Computed values

Ag2CdPt [P4mm] by r²SCAN+SOC → ΔE_f -0.11 eV atom⁻¹
pyrite-type ZnO2 by PBEsol+D3(BJ) → ΔE_f -1.06 eV atom⁻¹ [measured: formation enthalpy = -300 kJ/mol]
Na6OSI2 [Fm-3m] by r2SCAN → ΔE_f -1.44 eV atom⁻¹
LiHgSBr [P3m1] by r2SCAN → ΔE_f -0.99 eV atom⁻¹
Zr3P2O3 [Cmcm] by r²SCAN+D3(BJ)-ATM → ΔE_f -2.31 eV atom⁻¹
SrGeS2 [R-3m] by PBEsol → ΔE_f -1.16 eV atom⁻¹
CuRh2Pt [I4/mmm] by MACE-MPA-0 (machine-learned potential) → ΔE_f 0.00 eV atom⁻¹
Na3SeF [Pm-3m] by r2SCAN → ΔE_f -1.94 eV atom⁻¹
Zn3YSb3 [P63/mmc] by r2SCAN → ΔE_f -0.41 eV atom⁻¹
Zr3Y [P4/mmm] by r2SCAN → ΔE_f 0.10 eV atom⁻¹
V2NbSi6 [C222] by HSE06 → ΔE_f -0.54 eV atom⁻¹
RbNaBr2 [R-3m] by BEEF-vdW → ΔE_f -1.84 eV atom⁻¹
CdHgSTe [Pmm2] by r2SCAN → ΔE_f -0.45 eV atom⁻¹
CuZrHf [I4mm] by PET-MAD-S 1.6 (machine-learned potential) → ΔE_f -0.15 eV atom⁻¹
Ca4As2ClBr [P2/m] by HSE06 → ΔE_f -1.75 eV atom⁻¹
Cd2SSe [I41/amd] by MACE-MPA-0 (machine-learned potential) → ΔE_f -0.50 eV atom⁻¹
Mg3HgO4 [P4/nmm] by r2SCAN → ΔE_f -2.16 eV atom⁻¹
LiRbSe [P-6m2] by PBEsol → ΔE_f -1.13 eV atom⁻¹
LaYO4 [P1] by r2SCAN → ΔE_f -3.11 eV atom⁻¹
Ba2Ca2As2O [I4/mmm] by HSE06 → ΔE_f -1.85 eV atom⁻¹
Lu4S4TeSe [C2/m] by PET-MAD-S 1.6 (machine-learned potential) → ΔE_f -2.17 eV atom⁻¹
Al6NP5 [P3m1] by r2SCAN → ΔE_f -0.70 eV atom⁻¹
InCdRh2 [P4/mmm] by RPA@r²SCAN → ΔE_f -0.38 eV atom⁻¹
Al3CuAg2 [Pm] by HSE06 → ΔE_f -0.04 eV atom⁻¹